1. gaseous Ta(tBu)F4, name: (tert-butyl)tetrafluorotantalum: ωB97X-D3(BJ) tantalum–carbon distance (centre to ligand) 2.130 angstrom, minimum Ta–F distance between central atom and ligand 1.870 angstrom, longest Ta–F distance from the central atom to a ligand 1.887 angstrom, min ∠C-Ta-F 92 °, maximum bond angle θ(C-Ta-F) 111 °, smallest ∠(F–Ta–F) 88 °
2. vanadium chloride (VCl$_{5}$) (space group P$\bar{1}$): rev-vdW-DF2 (remark: has imaginary modes) maximum phonon frequency without non-analytical term correction (NAC) 432 cm-1, zero-point vibrational energy 0.035 eV atom⁻¹, vibrational contribution to the molar entropy at 298 K, per mole of formula units 206.2 J/(mol K)
3. reaction CoF(OH)⁺(g) → CoF⁺(g) + OH(g): ωB97M-V//ωB97X-D3(BJ) (remark: not checked against measurements) energy of dissociation at 0 K 2.69 eV
4. zinc-blende InAs (space group F-43m), Be on In's site: r2SCAN+rVV10 with HSE06 band edges + a hydrogenic model with r2SCAN's band mass (remark: spin-orbit coupling matters here, and is left out; this method missed its lab check) ε(-/0) − E$_{v}$ 0.02 eV, E$_{c}$ − ε(-/0) 0.40 eV
5. single F atom inserted into amorphous Mo$_{2}$C, in one cell, at the most stable site, with nearby atoms Mo 2.11, Mo 2.12, Mo 2.19, Mo 2.26 Å away, without zero-point energy: PBEsol on rescaled r2SCAN geometries (remark: not checked against measurements; a learned potential made the glass) E$_{sol}$ (most stable site, per atom, vs. F$_{2}$ gas) -1.79 eV
6. (110) surface of molybdenum with a 2×1 superstructure of oxygen in threefold hollows at half-monolayer coverage, O atom (bonded to H and C, and to 2 Mo of the surface) of intact adsorbed BuOH, coverage 0.89 per nm²: r2SCAN ΔSCF on r2SCAN+rVV10 geometries (remark: not checked against measurements) core-level O 1s binding-energy shift (relative to O bonded to H and C in gaseous BuOH, after adding the adsorbate-free surface's work function) 0.09 eV, initial-state part of the O 1s shift (relative to O bonded to H and C in gaseous BuOH, after adding the adsorbate-free surface's work function) 3.21 eV, final-state (screening) part of the O 1s shift (relative to O bonded to H and C in gaseous BuOH, after adding the adsorbate-free surface's work function) -3.12 eV
7. β-Ga2O3 (space group C2/m), Te on O's site, on the O site with 3 Ga neighbours at a mean 1.91 Å, net spin 0 μB at charge +2 and 1 μB at charge +1: DFT-r2SCAN (remark: one charge is never the lowest (negative U)) generalized coordinate change ΔQ, charge states +2/+1 4.56 amu^½ Å, largest shift in atomic position between the relaxed +2 and +1 charge states 0.58 angstrom
8. amorphous oxide with a metal composition of In:Ga:Zn = 2:2:1, O atom (neighbours In at 2.09 Å (which has 5 O), In at 2.11 Å (5 O), Ga at 2.14 Å (5 O), In at 2.19 Å (6 O); 3.52 Å from the defect) at interstitial H (charge -1; as H on metal; nearest metals In at 1.9 Å, In at 2.0 Å, Zn at 2.5 Å, Ga at 2.7 Å and Zn at 3.1 Å): HSE06 ΔSCF on r2SCAN geometries (remark: not checked against measurements; a learned potential made the glass; usually not the lowest form at this charge; includes a lasting rearrangement of the glass; without the cell's charged background, about 0.2 eV higher per unit of positive charge) O 1s binding energy relative to the average for oxygen in the defect-free film 0.07 eV
9. ordered Hf$_{0.5}$Zr$_{0.5}$O$_{2}$ (space group Pc), Si$_\text{Hf}$–C$_\text{O}$ center, polar orthorhombic phase, Hf and Zr in alternate (001) planes, charge -2, on the O site with 2 Hf at 2.13 to 2.25 Å and 2 Zr at 2.13 to 2.26 Å, atom: Zr with 6 O at 2.11 to 2.40 Å and 1 C at 2.17 Å, 2.2 Å from the defect: DFT-r2SCAN net Bader charge on Zr in the ground state 2.52 e, shift in the QTAIM atomic charge of Zr from its value in the defect-free crystal -0.15 e
10. S replacing Sc at the Σ11(113)[1$\bar{1}$0] symmetric tilt GB of L1_2-Al$_{3}$Sc, most stable site, one solute atom per 1.11 nm²: DFT-r2SCAN shortest S–Al interatomic distance involving the solute 2.32 angstrom, shortest S–Sc interatomic distance involving the solute 2.44 angstrom, Q$_{Bader}$(S solute) -1.81 e, Voronoi polyhedral volume of the S solute atom 17.7 Å3
11. clean Si(111)-(2×2) with adatoms, reaction BH3(g) → BH2* + H* (dissociative adsorption; BH2 goes to the Si rest atom and H to the Si adatom) at an adatom and the nearest rest atom (bare Si and bare Si), 1.54 nm² cell: rev-vdW-DF2//r2SCAN+rVV10 (remark: not checked against measurements) E$_{ads}$ of the unreacted molecule (negative = bound) -1.52 eV, E$_{rxn}$ (product vs. separated reactants) -1.51 eV
12. interstitial O at the (011) twin boundary in C54 TiSi2, one solute atom per 1.13 nm², with a the shortest axis and c the longest: RPBE (remark: not checked against measurements) minimum segregation energy over all sites, referenced to an interstitial site in bulk TiSi$_{2}$ (negative = attractive) -0.72 eV
13. bare Rh(111), C atom (bonded to 3 H and Si; C-Si 1.86 Å; one of 5 alike) of intact adsorbed SiMe3(NHSiMe3), coverage 1.01 per nm²: PBEsol ΔSCF on r2SCAN+rVV10 geometries (remark: its lab check passed, but had no case like this; at best metastable, as a reacted form is lower) carbon 1s electron binding energy below the Fermi level after calibration against a single experimental peak 283.65 eV
14. a-HfSiO$_{4}$, reaction Hf-O + NH3 → Hf-NH2 + H-O of one molecule with one Hf-O bond, at one 2.07 Å bond picked as typical, with the attacked Hf bonded to 6 O, and the leaving O to 1 Si and 2 Hf at angles of 100° and 141° to the bond: transition-state theory on r2SCAN+rVV10 (remark: not checked against measurements; a learned potential made the glass; the attacked bond doesn't fully break; no tunnelling or back reaction) lg A at 25 °C (prefactor A in s⁻¹, incl. ZPVE contribution) 15.0, lg A at 400 °C (prefactor A in s⁻¹, incl. ZPVE contribution) 13.8, lg A at 900 °C (prefactor A in s⁻¹, incl. ZPVE contribution) 13.5
15. bare Ru(0001), Ru atom (in C10H9Ru; bonded to 8 C, and to 3 Ru of the surface) of reacted RuCp2 (split into C10H9Ru (on Ru) and H (on Ru)), coverage 0.99 per nm²: r2SCAN on r2SCAN+rVV10 geometries (remark: other products may be lower) Ru Bader charge (ground state) 0.47 e, Bader charge of Ru with the core hole (hole charge included) 0.15 e, core-hole-induced increase in the adsorbate's Bader electron count (overestimates CT) 1.00
16. wurtzite ZnO, point defect Si$_\text{O}$: DD-RSH-CAM + a hydrogenic model with r2SCAN's band mass (remark: the host's gap may be too wide) ε(+/2+) − E$_{v}$ 3.81 eV, E$_{c}$ − ε(+/2+) 0.13 eV, ε(0/+) − E$_{v}$ 3.91 eV, E$_{c}$ − ε(0/+) 0.03 eV
17. the gas-phase reaction SiH3(NSi2H6) → SiH(NSi2H6) + H2, NSi2H6: disilylamido: r2SCAN-D4//PBE0-D3(BJ) (remark: the same calculation in ωB97M-V missed its lab check) ΔH^‡(298 K), single step 239.5 kJ/mol
18. zinc-blende GaP (space group F-43m), interstitial H, charge 0, spin 1/2, about C3v symmetry, nucleus: P with 4 Ga at 2.36 Å, 5.96 Å from the atom with the most spin, mean of 3 alike: DD-PBE0 on HSE06 geometries (remark: this charge is never the stable one; the isotropic part lacks core polarization) ³¹P isotropic hyperfine interaction a$_{iso}$ 28.9 MHz, ³¹P anisotropic hyperfine coupling constant b (A∥ = a + 2b) 3.86 MHz
19. isolated system of one neutral krypton atom and one neutral antimony atom, lowest electronic state found, relative to the separate atoms: scalar-relativistic CCSD(T) (remark: not checked against measurements) interaction potential at an internuclear distance of 0.4 Å 5186.1 eV, interaction potential at an internuclear distance of 0.45 Å 3663.6 eV, interaction potential at an internuclear distance of 0.5 Å 2674.5 eV, interaction potential at an internuclear distance of 0.6 Å 1539.5 eV, interaction potential at an internuclear distance of 0.7 Å 934.3 eV, interaction potential at an internuclear distance of 0.8 Å 570.4 eV
20. gaseous MoO(OMe)2, name: dimethoxooxomolybdenum: binary-encounter-Bethe (BEB) theory on Hartree-Fock orbitals with an ωB97M-V threshold (remark: not checked against measurements; Hartree-Fock's electronic state may differ from DFT's; a ground state's spin is unsure) total cross section for ionization by electron impact at 50 eV 12.9 Å², total cross section for ionization by electron impact at 70 eV 14.1 Å², total cross section for ionization by electron impact at 100 eV 14.2 Å², total cross section for ionization by electron impact at 200 eV 11.9 Å², total cross section for ionization by electron impact at 500 eV 7.26 Å², total cross section for ionization by electron impact at 1000 eV 4.48 Å²
21. conversion of H$_{2}$O$_{2}$ and SiH(SiH$_{3}$)$_{3}$ to SiH(OOH)(SiH$_{3}$)$_{2}$ and SiH$_{4}$ in an aqueous medium, undissociated molecules at 1 mol/L in pure water, no explicit solvent: r2SCAN-D4/SMD//B3LYP-D4 (remark: checked against only a few measurements) ΔG at 25 °C -40.2 kJ/mol
22. amorphous HfO$_{2}$ with 6.7 F/nm², etch step *HfF5 + *O + HF(g) + HF(g) → *HfF5-F + *O-H + HF(g) (HF splitting its H-F bond over HfF5 and O, with a second HF as the proton's relay), at a site where one Hf atom starts bonded to F at 1.89, F at 2.06, F at 2.09, F at 2.15, F at 2.16, O at 1.96 Å, 1.19 nm² cell: RPBE//r2SCAN+rVV10 (remark: not checked against measurements; a better way to the gas may need less; one patch of a glass that a learned potential made; one site of one small amorphous model; the surface is metastable, as it has a lower form) energy to desorb the gaseous product 0.59 eV
23. interstitial N$_{2}$ molecule in amorphous In-Ga-Zn oxide (In:Ga:Zn = 1:1:2), at a site beside a void where it rests at charge 0 as an N2 molecule, with N bonded to no metal, and N bonded to no metal, Fermi level at the conduction band minimum, against N2 gas: DFT-HSE06 (remark: a learned potential made the glass; not checked against measurements; without dispersion; one site in one model) formation energy in charge state 0 0.67 eV
24. amorphous oxide with a metal composition of In:Ga:Zn = 4:2:3, O atom (bonded to 1 In, 1 Ga and 1 Zn at 1.95 to 2.10 Å), defect-free, quenched sample 2: HSE06 on r2SCAN geometries (remark: such values missed their lab check; a learned potential made the glass) ¹⁷O C_Q 5.39 MHz